* Sn_Ru substitution at the Σ3 (111)[1-10] STGB in CsCl-type RuAl, 6.49 solute atoms per nm²: r2SCAN (remark: the solute's site lies off the boundary plane; the solute changed the boundary's structure) minimum Sn–Ru separation 2.62 Å, minimum Sn–Al separation 2.80 Å, QTAIM (Bader) atomic charge of the Sn solute -0.21 e, normal expansion relative to the clean grain boundary 0.91 Å